- K₂BiTaO₆ [Fm3̄m, No. 225]: G₀W₀@r2SCAN, with spin-orbit coupling where it matters, averaged at 300 K, over all directions mean electron mass by G0W0 0.28 mₑ
- RuW2Te4 [P-1], start: r²SCAN, carriers: electrons: G₀W₀@r2SCAN, with spin-orbit coupling where it matters, averaged at 300 K, over all directions mean electron mass by G0W0 0.87 mₑ
- BaSrBiInO₆ [P2₁, No. 4], start: HSE06, carriers: electrons: G₀W₀@HSE06, with spin-orbit coupling where it matters, averaged at 300 K, over all directions mean electron mass by G0W0 0.37 mₑ
- MgZr2SnSe6 [R3], start: r²SCAN, carriers: electrons: G₀W₀@r2SCAN, with spin-orbit coupling where it matters, averaged at 300 K, over all directions mean electron mass by G0W0 1.17 mₑ
- PtGeS [P2₁3, No. 198]: G₀W₀@r2SCAN, with spin-orbit coupling where it matters, averaged at 300 K, over all directions mean electron mass by G0W0 2.10 mₑ
- BeSi₅C₄N₂ [P4̄m2, No. 115], start: r²SCAN, carriers: electrons: G₀W₀@r2SCAN, with spin-orbit coupling where it matters, averaged at 300 K, over all directions mean electron mass by G0W0 0.32 mₑ
- InSbS3 [Pnma], start: r²SCAN, carriers: electrons: G₀W₀@r2SCAN, with spin-orbit coupling where it matters, averaged at 300 K, over all directions mean electron mass by G0W0 0.47 mₑ
- BeB2C4 [Cm]: G₀W₀@r2SCAN, with spin-orbit coupling where it matters, averaged at 300 K, over all directions mean electron mass by G0W0 0.31 mₑ
- KNbS2 [P63/mmc]: G₀W₀@r2SCAN, with spin-orbit coupling where it matters, averaged at 300 K, over all directions mean electron mass by G0W0 0.87 mₑ
- BaCeN₂ [R3̄m, No. 166], start: r²SCAN, carriers: electrons: G₀W₀@r2SCAN, with spin-orbit coupling where it matters, averaged at 300 K, over all directions mean electron mass by G0W0 0.28 mₑ
- HfZr₂Se₆ [P3̄1m, No. 162], start: r²SCAN, carriers: electrons: G₀W₀@r2SCAN, with spin-orbit coupling where it matters, averaged at 300 K, over all directions mean electron mass by G0W0 0.58 mₑ
- Ag2Hg5GeS8 [I-4m2], start: r²SCAN, carriers: electrons: G₀W₀@r2SCAN, with spin-orbit coupling where it matters, averaged at 300 K, over all directions mean electron mass by G0W0 0.14 mₑ
- CaPdO₃ [Cmcm, No. 63], start: r²SCAN, carriers: electrons: G₀W₀@r2SCAN, with spin-orbit coupling where it matters, averaged at 300 K, over all directions mean electron mass by G0W0 1.65 mₑ
- WTeI [F4̄3m, No. 216], start: r²SCAN, carriers: electrons: G₀W₀@r2SCAN, with spin-orbit coupling where it matters, averaged at 300 K, over all directions mean electron mass by G0W0 1.46 mₑ
- Ga₂GeSe [P4̄m2, No. 115]: G₀W₀@r2SCAN, with spin-orbit coupling where it matters, averaged at 300 K, over all directions mean electron mass by G0W0 0.11 mₑ
- MgIn₃Sb₃Te [R3m, No. 160], start: r²SCAN, carriers: electrons: G₀W₀@r2SCAN, with spin-orbit coupling where it matters, averaged at 300 K, over all directions mean electron mass by G0W0 0.08 mₑ
- RbNaNb2Se4 [P-3m1], start: r²SCAN, carriers: electrons: G₀W₀@r2SCAN, with spin-orbit coupling where it matters, averaged at 300 K, over all directions mean electron mass by G0W0 0.92 mₑ
- K₂NbSbO₆ [Fm3̄m, No. 225]: G₀W₀@r2SCAN, with spin-orbit coupling where it matters, averaged at 300 K, over all directions mean electron mass by G0W0 0.39 mₑ
- 2H-LiNbS₂ [P6₃/mmc, No. 194]: G₀W₀@r2SCAN, with spin-orbit coupling where it matters, averaged at 300 K, over all directions mean electron mass by G0W0 0.61 mₑ
- Hf₃TeSe₅ [P31m, No. 157], start: r²SCAN, carriers: electrons: G₀W₀@r2SCAN, with spin-orbit coupling where it matters, averaged at 300 K, over all directions mean electron mass by G0W0 0.53 mₑ
- SrPdO₃ [Pnma, No. 62], start: r²SCAN, carriers: electrons: G₀W₀@r2SCAN, with spin-orbit coupling where it matters, averaged at 300 K, over all directions mean electron mass by G0W0 1.43 mₑ
- CaV2O6 [I4mm]: G₀W₀@r2SCAN, with spin-orbit coupling where it matters, averaged at 300 K, over all directions mean electron mass by G0W0 0.52 mₑ
- ZrSeS [P3m1, No. 156]: G₀W₀@r2SCAN, with spin-orbit coupling where it matters, averaged at 300 K, over all directions mean electron mass by G0W0 0.71 mₑ
- Hf₃Te₂Se₄ [P31m, No. 157], start: r²SCAN, carriers: electrons: G₀W₀@r2SCAN, with spin-orbit coupling where it matters, averaged at 300 K, over all directions mean electron mass by G0W0 0.51 mₑ